Simulation summary

Q: What does DFT-PBEsol give for CdGeTeO<sub>6</sub> (space group No. 149)?
A: The formation energy from the elements is -1.3 eV/atom.

Q: What does r2SCAN+SOC give for Ru<sub>3</sub>Nb<sub>2</sub>Ti (space group No. 123) (remark: doubtful: it includes the strain energy of another functional's geometry)?
A: The formation energy from the elements is -0.4 eV/atom.

Task: estimate the WC result for Ca4PdN2 (space group Cmcm) (remark: doubtful: it includes the strain energy of another functional's geometry).
Answer: formation energy from the elements -0.7 eV/atom

Q: What does DFT (LDA) give for La<sub>2</sub>SbO<sub>2</sub> (space group No. 139) (remark: doubtful: it includes the strain energy of another functional's geometry)?
A: The formation energy from the elements is -2.8 eV/atom.

Q: What does r2SCAN+SOC give for RuLa<sub>2</sub>Ca (space group No. 12) (remark: doubtful: it includes the strain energy of another functional's geometry)?
A: The formation energy from the elements is -0.2 eV/atom.

Task: estimate the MACE-MPA-0+D3(BJ) (machine-learned potential) result for Mg<sub>2</sub>BaP<sub>2</sub>O<sub>8</sub> (space group No. 147).
Answer: formation energy from the elements -2.9 eV/atom

Q: What does SevenNet-l3i5+D3(BJ) (machine-learned potential) give for ZnPS<sub>3</sub> (space group No. 148)?
A: The formation energy from the elements is -0.5 eV/atom.

Task: estimate the DFT-PBEsol result for Y<sub>4</sub>TeSe<sub>2</sub> (space group No. 166).
Answer: formation energy from the elements -1.4 eV/atom

Q: What does SevenNet-0+D3(BJ) (machine-learned potential) give for Ti<sub>2</sub>K<sub>2</sub>O<sub>5</sub> (space group No. 12)?
A: The formation energy from the elements is -2.8 eV/atom.

Task: estimate the PET-OMat-S (machine-learned potential) result for Pt2Cu5Ge (space group Pbam).
Answer: formation energy from the elements -0.2 eV/atom

In experiments on InAgSe2 (I-42d), the formation enthalpy is -241.8 kJ/mol.
Q: What does DFT-HSE06 give for orthorhombic InAgSe<sub>2</sub>?
A: The formation energy from the elements is -0.6 eV/atom.

Q: What does rVV10 give for TaHf<sub>2</sub>Se<sub>3</sub>Te<sub>3</sub> (space group No. 8)?
A: The formation energy from the elements is -0.8 eV/atom.

Q: What does DFT-PBEsol give for Cs4Ga2H8ClF (space group I4/mmm)?
A: The formation energy from the elements is -0.6 eV/atom.

Task: estimate the DFT-r2SCAN result for SnAg<sub>6</sub>Ca<sub>3</sub>Si<sub>5</sub> (space group No. 42).
Answer: formation energy from the elements -0.3 eV/atom

Q: What does PBEsol+D3 give for ordered Rb<sub>0.5</sub>K<sub>0.5</sub>ZnP (space group No. 164) (remark: doubtful: it includes the strain energy of another functional's geometry)?
A: The formation energy from the elements is -0.4 eV/atom.

Task: estimate the DFT-HSE06 result for PtNi<sub>4</sub>U (space group No. 160) (remark: doubtful: it includes the strain energy of another functional's geometry).
Answer: formation energy from the elements -0.3 eV/atom